Relaxed structures from a DFT study of the recoil ejection of HfCl2 from the surface of initially bare monoclinic HfO2(-111), then modified (O replaced by 2 Cl: 5.3 per nm²)

They can include metastable forms, forms that only their symmetry keeps from distorting, and reference structures, such as a clean host or a free molecule. Many lattices were held, and may come from another functional. Learned potentials proposed many of the starting structures, and made any amorphous part.

A slab (14 Cl, 36 Hf and 65 O atoms), relaxed in r2SCAN with the first 36 atoms held:
115
Lattice="11.8704 0 0 -4.9449 11.0328 0 0 0 27.3" pbc="T T F"
O 7.925 3.174 2
O 2.319 6.852 2
O -3.286 10.529 2
O 10.59 0.415 2.448
O 4.985 4.093 2.448
O -0.62 7.771 2.448
O 4.385 0.5 2.553
O -1.22 4.177 2.553
O 5.045 7.855 2.553
O 8.164 0.628 2.949
Hf 9.442 2.306 2.904
O 2.559 4.306 2.949
Hf 3.837 5.984 2.904
O -3.046 7.983 2.949
Hf -1.768 9.662 2.904
O 1.771 1.988 3.135
O 8.036 5.665 3.135
O 2.431 9.343 3.135
Hf 3.791 2.556 3.16
Hf -1.815 6.234 3.16
Hf 4.451 9.911 3.16
Hf 6.25 0.095 3.445
Hf 0.579 0.316 3.425
Hf 0.645 3.773 3.445
Hf 6.844 3.994 3.425
Hf 6.91 7.45 3.445
Hf 1.239 7.671 3.425
O 5.826 2.099 3.943
O 0.221 5.776 3.943
O 6.486 9.454 3.943
O -0.571 2.208 4.154
O 5.695 5.886 4.154
O 0.089 9.564 4.154
O 8.513 3.061 4.492
O 2.908 6.738 4.492
O -2.697 10.416 4.492
O 3.704 2.873 5.141
O -1.85 6.601 5.137
O 4.4 10.253 5.1
O 6.613 0.175 5.487
O 1.042 3.836 5.511
O 7.299 7.517 5.483
O 0.238 0.283 5.702
O 6.495 3.962 5.737
O 0.892 7.627 5.756
Hf 5.452 2.039 6.042
Hf 6.173 9.363 6.013
O -1.387 4.113 6.137
Hf -0.111 5.707 6.055
Hf -0.293 2.244 6.203
O 4.887 7.781 6.221
O 4.207 0.419 6.274
Hf 5.968 5.936 6.273
Hf 0.379 9.626 6.309
Hf 2.926 7.186 6.448
O 9.656 1.714 6.549
Hf 8.537 3.557 6.469
O 4.027 5.359 6.522
Hf -2.685 10.837 6.505
O -1.531 9.023 6.601
Hf 8.387 0.128 6.678
Hf -2.829 7.456 6.75
Hf 2.795 3.767 6.8
O 8.05 5.556 7.002
O 2.456 9.216 7.004
O 1.693 1.812 7.126
O 7.204 1.915 7.226
O -3.96 9.262 7.214
O 1.642 5.587 7.305
O 5.177 10.288 7.513
O 4.511 2.913 7.634
O -1.106 6.502 7.674
O 6.058 6.302 8.328
O 0.489 10.08 8.378
O 8.618 3.644 8.542
O 3.268 7.311 8.533
Cl -0.499 2.994 8.685
O -2.381 10.841 8.669
O 8.15 0.091 8.762
O 2.369 3.674 8.912
O -3.151 7.331 8.876
Hf 7.676 5.369 9.137
Hf 2.186 9.076 9.126
Hf 1.548 1.654 9.277
Hf 7.537 2.045 9.296
O 0.9 7.48 9.276
O 0.21 0.127 9.445
Hf 2.192 5.704 9.414
O 6.296 8.737 9.447
Hf -3.61 9.307 9.522
Hf 5.213 10.505 9.468
Hf -1.046 7.062 9.607
Hf 4.515 3.251 9.708
O 6.493 3.812 9.732
O 4.129 5.248 9.673
O 5.739 1.413 9.767
Hf 4.927 7.239 9.839
Hf -0.594 10.885 9.95
O 3.348 1.617 10.062
O -1.493 8.915 10.064
O 3.981 9.096 10.134
Cl 9.306 1.458 11.007
Cl 0.363 5.288 10.972
Cl 9.374 5.445 10.977
Cl 1.334 9.871 11.308
Cl 6.494 6.325 11.426
Cl 3.033 6.883 11.593
Cl 0.951 2.138 11.668
Cl -3.937 9.408 11.862
Cl 4.334 3.471 12.216
Cl 3.744 0.092 12.476
Hf 2.673 2.086 13.749
Cl 1.716 4.13 14.329
Cl 1.154 0.662 14.769
Cl 4.353 1.996 15.34
